Simulation summary

Task: estimate the harmonic transition-state theory on optB88-vdW//rev-vdW-DF2 result for H$_{2}$O$_{2}$* → OOH* + H* on Ir(111) precovered with 2.9 PF$_{3}$/nm² (slab cell with a surface area of 1.03 nm²) (remark: the same calculation in rev-vdW-DF2 missed its lab check on clean surfaces' barriers; may be too fast, as any rise to the separated fragments isn't counted; a reactant or product has no intact minimum; further bonds break past the saddle).
Answer: log10(k$_{f}$/s⁻¹) at 200 °C 7.1, log10(k$_{f}$/s⁻¹) at 300 °C 8.1 and log10(k$_{f}$/s⁻¹) at 400 °C 8.7

Task: estimate the harmonic transition-state theory on RPBE//rev-vdW-DF2 result for on Mo(110), the step Mo(cyclo-CCHCHCHCHCH)(a) → Mo(a) + cyclo-CCHCHCHCHCH(a) (remark: an adsorbate's ring lies on the surface, and has nearly left its metal).
Answer: log10(k$_{f}$/s⁻¹) at 200 °C 7.4, log10(k$_{f}$/s⁻¹) at 300 °C 8.4 and log10(k$_{f}$/s⁻¹) at 400 °C 9.1